Ge(111) covered by 1 ML H (one per top Ge atom), etch step (*Ge)GeBr3 + Br2(g) → *GeBr + GeBr4(g) (Br2 breaking the last Ge-Ge back bond; once the site has reacted with 2 HBr), 1.25 nm² slab cell
functional: r2SCAN+rVV10
r(Ge–Br) for the newly formed bond, product: 2.43 Å